Simulation summary

With r²SCAN, we obtain for LiSi5BO12 (space group C2221) a D_calc of 1.58 g/cm³, a decomposition energy (negative if stable) of 70 meV/atom and an atomization energy per atom of 6.29 eV/atom.
With r²SCAN+D4, we obtain for ZrOF (space group P21/c) a D_calc of 5.14 g/cm³ and a decomposition energy (negative if stable) of 202 meV/atom.
With r²SCAN, we obtain for AgHg (space group P-3m1) a D_calc of 12.32 g/cm³, an atomization energy per atom of 1.60 eV/atom and a D(E_F) of 0.229 per eV per atom.
Calculations on NdThP3Se (space group P21/m) with r²SCAN yield a D_calc of 6.51 g/cm³.
With r²SCAN, we obtain for marcasite-type iron diphosphide (space group Pnnm) a D_calc of 5.19 g/cm³, a decomposition energy (negative if stable) of -37 meV/atom and an atomization energy per atom of 4.25 eV/atom. Measurements on FeP2 (Pnnm) find a density of 5.07 g/cm³ (X-ray).
With r²SCAN+rVV10, we obtain for rhombohedral CaC6 a D_calc of 2.59 g/cm³, a decomposition energy (negative if stable) of 31 meV/atom, an atomization energy per atom of 7.00 eV/atom and a D(E_F) of 0.20 per eV per atom.
Calculations on V2CN (space group P63/mmc) with r²SCAN+rVV10 yield a D_calc of 6.13 g/cm³, an atomization energy per atom of 6.51 eV/atom and a D(E_F) of 0.53 per eV per atom.
Calculations on Na7Lu8CuS16 (space group Cm) with r²SCAN yield a D_calc of 5.17 g/cm³, a decomposition energy (negative if stable) of 16 meV/atom and an atomization energy per atom of 4.94 eV/atom.
With r²SCAN, we obtain for LuMo2CN2 (space group P63/mmc) a D_calc of 10.31 g/cm³, a decomposition energy (negative if stable) of 122 meV/atom, an atomization energy per atom of 6.30 eV/atom and a D(E_F) of 0.23 per eV per atom.
Calculations on ScPdSi (space group Pnma) with r²SCAN yield a D_calc of 6.01 g/cm³, a decomposition energy (negative if stable) of -24 meV/atom, an atomization energy per atom of 5.27 eV/atom and a D(E_F) of 0.49 per eV per atom.
With GGA-PBE, we obtain for Th5Sn3 (space group I4/mcm) a D_calc of 10.27 g/cm³, a decomposition energy (negative if stable) of 62 meV/atom, an atomization energy per atom of 5.55 eV/atom and a D(E_F) of 1.37 per eV per atom.
With r²SCAN+rVV10, we obtain for α-strontium phosphate (space group R-3m) a D_calc of 4.59 g/cm³, a decomposition energy (negative if stable) of -63 meV/atom and an atomization energy per atom of 5.97 eV/atom. In experiments on Sr3(PO4)2 (R-3m), the density is 4.53 g/cm³ (trigonal).